Computed values

## orthorhombic perovskite ZnGeO3, P dopant on a Zn site, 1 out of 8
r2SCAN results
substitution energy: 3.66 eV

## Ge5Si11 (Cm), B dopant on a Si site (site 11 of 11), 1 out of 22
PBEsol results
substitution energy: 0.82 eV

## Ca3Ag2Al9 (C2/m), Sn dopant on an Al site (8-fold site), 1 out of 18
PET-MAD-S 1.6 (machine-learned potential) results
substitution energy: -0.14 eV

## D019 Ti3In, Pd dopant on an In site, 1 out of 6
PBEsol results
substitution energy: 0.29 eV